Simulation summary

lithium nickel silicide LiNi2Si (space group Fm-3m); RPBE (remark: not checked against measurements); product of bulk resistivity and electron mean free path, ρ₀λ, for constant mean free path: 6.54 ×10⁻¹⁶ Ω m²
tin niobium sulfide SnNb3S6 (space group P6_3/mcm), r2SCAN structure; LAK; a-axis ρ₀λ figure of merit in the constant-mean-free-path approximation: 25.8 ×10⁻¹⁶ Ω m²; ρ₀λ product along c (constant mean free path approximation): 654 ×10⁻¹⁶ Ω m²; ratio λ/⟨σ⟩ of mean free path to direction-averaged conductivity (constant λ): 38.0 ×10⁻¹⁶ Ω m²
WCoB (space group Pnma), r2SCAN structure, axes b < a < c; DFT-r2SCAN; a-axis ρ₀λ figure of merit in the constant-mean-free-path approximation: 52.3 ×10⁻¹⁶ Ω m²; resistivity–mean free path product for transport along b, constant-λ approximation: 26.9 ×10⁻¹⁶ Ω m²; ρ₀λ product along c (constant mean free path approximation): 46.8 ×10⁻¹⁶ Ω m²; ratio λ/⟨σ⟩ of mean free path to direction-averaged conductivity (constant λ): 38.7 ×10⁻¹⁶ Ω m²
D019 MoRh3 (space group P63/mmc); DFT-r2SCAN (remark: not checked against measurements); a-axis ρ₀λ figure of merit in the constant-mean-free-path approximation: 9.78 ×10⁻¹⁶ Ω m²; ρ₀λ product along c (constant mean free path approximation): 7.71 ×10⁻¹⁶ Ω m²; directionally averaged resistivity–mean free path product, constant-λ approximation: 8.98 ×10⁻¹⁶ Ω m²
intermetallic YSn2 (space group Cmcm), r2SCAN structure, axes c < a < b; r2SCAN + spin-orbit coupling; a-axis ρ₀λ figure of merit in the constant-mean-free-path approximation: 17.8 ×10⁻¹⁶ Ω m²; resistivity–mean free path product for transport along b, constant-λ approximation: 21.7 ×10⁻¹⁶ Ω m²; ρ₀λ product along c (constant mean free path approximation): 12.5 ×10⁻¹⁶ Ω m²; ratio λ/⟨σ⟩ of mean free path to direction-averaged conductivity (constant λ): 16.5 ×10⁻¹⁶ Ω m²
intermetallic KAu4In2 (space group I4/mcm), r2SCAN structure; DFT-r2SCAN; a-axis ρ₀λ figure of merit in the constant-mean-free-path approximation: 29.0 ×10⁻¹⁶ Ω m²; ρ₀λ product along c (constant mean free path approximation): 10.4 ×10⁻¹⁶ Ω m²; ratio λ/⟨σ⟩ of mean free path to direction-averaged conductivity (constant λ): 18.1 ×10⁻¹⁶ Ω m²
ScAg2 (space group I4/mmm), r2SCAN structure; DFT-r2SCAN; a-axis ρ₀λ figure of merit in the constant-mean-free-path approximation: 16.0 ×10⁻¹⁶ Ω m²; ρ₀λ product along c (constant mean free path approximation): 17.3 ×10⁻¹⁶ Ω m²; ratio λ/⟨σ⟩ of mean free path to direction-averaged conductivity (constant λ): 16.4 ×10⁻¹⁶ Ω m²
Rh3In2S2 (space group R-3m), r2SCAN structure; r2SCAN + spin-orbit coupling; a-axis ρ₀λ figure of merit in the constant-mean-free-path approximation: 20.6 ×10⁻¹⁶ Ω m²; ρ₀λ product along c (constant mean free path approximation): 20.1 ×10⁻¹⁶ Ω m²; ratio λ/⟨σ⟩ of mean free path to direction-averaged conductivity (constant λ): 20.4 ×10⁻¹⁶ Ω m²
Zr5Sn3C (space group P63/mcm), r2SCAN structure; DFT-r2SCAN; a-axis ρ₀λ figure of merit in the constant-mean-free-path approximation: 31.8 ×10⁻¹⁶ Ω m²; ρ₀λ product along c (constant mean free path approximation): 13.2 ×10⁻¹⁶ Ω m²; ratio λ/⟨σ⟩ of mean free path to direction-averaged conductivity (constant λ): 21.7 ×10⁻¹⁶ Ω m²
intermetallic LaNiIn4 (space group Cmcm), r2SCAN structure, axes a < c < b; r2SCAN + spin-orbit coupling; a-axis ρ₀λ figure of merit in the constant-mean-free-path approximation: 15.8 ×10⁻¹⁶ Ω m²; resistivity–mean free path product for transport along b, constant-λ approximation: 30.4 ×10⁻¹⁶ Ω m²; ρ₀λ product along c (constant mean free path approximation): 18.3 ×10⁻¹⁶ Ω m²; ratio λ/⟨σ⟩ of mean free path to direction-averaged conductivity (constant λ): 19.9 ×10⁻¹⁶ Ω m²
LaRu2P2 (space group I4/mmm), r2SCAN structure; LAK; a-axis ρ₀λ figure of merit in the constant-mean-free-path approximation: 18.0 ×10⁻¹⁶ Ω m²; ρ₀λ product along c (constant mean free path approximation): 9.53 ×10⁻¹⁶ Ω m²; ratio λ/⟨σ⟩ of mean free path to direction-averaged conductivity (constant λ): 13.9 ×10⁻¹⁶ Ω m²
intermetallic Ti2Cd (space group I4/mmm), r2SCAN structure; DFT-PBEsol; a-axis ρ₀λ figure of merit in the constant-mean-free-path approximation: 15.2 ×10⁻¹⁶ Ω m²; ρ₀λ product along c (constant mean free path approximation): 27.7 ×10⁻¹⁶ Ω m²; ratio λ/⟨σ⟩ of mean free path to direction-averaged conductivity (constant λ): 17.9 ×10⁻¹⁶ Ω m²
intermetallic ZrAu4 (space group Pnma), r2SCAN structure, axes b < a < c; LAK; a-axis ρ₀λ figure of merit in the constant-mean-free-path approximation: 24.9 ×10⁻¹⁶ Ω m²; resistivity–mean free path product for transport along b, constant-λ approximation: 17.2 ×10⁻¹⁶ Ω m²; ρ₀λ product along c (constant mean free path approximation): 22.8 ×10⁻¹⁶ Ω m²; ratio λ/⟨σ⟩ of mean free path to direction-averaged conductivity (constant λ): 21.1 ×10⁻¹⁶ Ω m²
strontium palladium silicide SrPd2Si2 (space group I4/mmm), r2SCAN structure; DFT-HSE06; a-axis ρ₀λ figure of merit in the constant-mean-free-path approximation: 10.8 ×10⁻¹⁶ Ω m²; ρ₀λ product along c (constant mean free path approximation): 11.5 ×10⁻¹⁶ Ω m²; ratio λ/⟨σ⟩ of mean free path to direction-averaged conductivity (constant λ): 11.0 ×10⁻¹⁶ Ω m²
base-centered orthorhombic (BCO) NiTi, r2SCAN structure, axes a < c < b; DFT-PBEsol; a-axis ρ₀λ figure of merit in the constant-mean-free-path approximation: 18.6 ×10⁻¹⁶ Ω m²; resistivity–mean free path product for transport along b, constant-λ approximation: 24.8 ×10⁻¹⁶ Ω m²; ρ₀λ product along c (constant mean free path approximation): 18.7 ×10⁻¹⁶ Ω m²; ratio λ/⟨σ⟩ of mean free path to direction-averaged conductivity (constant λ): 20.3 ×10⁻¹⁶ Ω m²
strontium copper arsenide SrCu2As2 (space group I4/mmm), r2SCAN structure; r2SCAN + spin-orbit coupling; a-axis ρ₀λ figure of merit in the constant-mean-free-path approximation: 17.7 ×10⁻¹⁶ Ω m²; ρ₀λ product along c (constant mean free path approximation): 24.4 ×10⁻¹⁶ Ω m²; ratio λ/⟨σ⟩ of mean free path to direction-averaged conductivity (constant λ): 19.4 ×10⁻¹⁶ Ω m²
calcium iridium silicide CaIr3Si7 (space group R-3c), r2SCAN structure; LAK; a-axis ρ₀λ figure of merit in the constant-mean-free-path approximation: 26.8 ×10⁻¹⁶ Ω m²; ρ₀λ product along c (constant mean free path approximation): 49.3 ×10⁻¹⁶ Ω m²; ratio λ/⟨σ⟩ of mean free path to direction-averaged conductivity (constant λ): 31.6 ×10⁻¹⁶ Ω m²
half-Heusler PdMgSb (space group F-43m); r2SCAN + spin-orbit coupling (remark: not checked against measurements); product of bulk resistivity and electron mean free path, ρ₀λ, for constant mean free path: 11.8 ×10⁻¹⁶ Ω m²
intermetallic LiRhIn2 (space group Fm-3m), r2SCAN structure; r2SCAN + spin-orbit coupling; product of bulk resistivity and electron mean free path, ρ₀λ, for constant mean free path: 9.57 ×10⁻¹⁶ Ω m²
delta-Al3Pd2, r2SCAN structure; r2SCAN + spin-orbit coupling; a-axis ρ₀λ figure of merit in the constant-mean-free-path approximation: 13.0 ×10⁻¹⁶ Ω m²; ρ₀λ product along c (constant mean free path approximation): 20.2 ×10⁻¹⁶ Ω m²; ratio λ/⟨σ⟩ of mean free path to direction-averaged conductivity (constant λ): 14.7 ×10⁻¹⁶ Ω m²
beta1-InMg3, r2SCAN structure; DFT-PBEsol; a-axis ρ₀λ figure of merit in the constant-mean-free-path approximation: 12.4 ×10⁻¹⁶ Ω m²; ρ₀λ product along c (constant mean free path approximation): 11.9 ×10⁻¹⁶ Ω m²; ratio λ/⟨σ⟩ of mean free path to direction-averaged conductivity (constant λ): 12.2 ×10⁻¹⁶ Ω m²
barium aluminum silicide BaAl2Si2 (space group Cmcm), r2SCAN structure, axes a < c < b; r2SCAN + spin-orbit coupling; a-axis ρ₀λ figure of merit in the constant-mean-free-path approximation: 45.0 ×10⁻¹⁶ Ω m²; resistivity–mean free path product for transport along b, constant-λ approximation: 55.1 ×10⁻¹⁶ Ω m²; ρ₀λ product along c (constant mean free path approximation): 78.6 ×10⁻¹⁶ Ω m²; ratio λ/⟨σ⟩ of mean free path to direction-averaged conductivity (constant λ): 56.5 ×10⁻¹⁶ Ω m²
yttrium aluminum carbide Y5Al3C4 (space group P4/mbm), r2SCAN structure; DFT-HSE06; a-axis ρ₀λ figure of merit in the constant-mean-free-path approximation: 37.1 ×10⁻¹⁶ Ω m²; ρ₀λ product along c (constant mean free path approximation): 26.3 ×10⁻¹⁶ Ω m²; ratio λ/⟨σ⟩ of mean free path to direction-averaged conductivity (constant λ): 32.6 ×10⁻¹⁶ Ω m²
AgMo6Se8 (space group R-3), r2SCAN structure; DFT-HSE06; a-axis ρ₀λ figure of merit in the constant-mean-free-path approximation: 42.9 ×10⁻¹⁶ Ω m²; ρ₀λ product along c (constant mean free path approximation): 39.4 ×10⁻¹⁶ Ω m²; ratio λ/⟨σ⟩ of mean free path to direction-averaged conductivity (constant λ): 41.7 ×10⁻¹⁶ Ω m²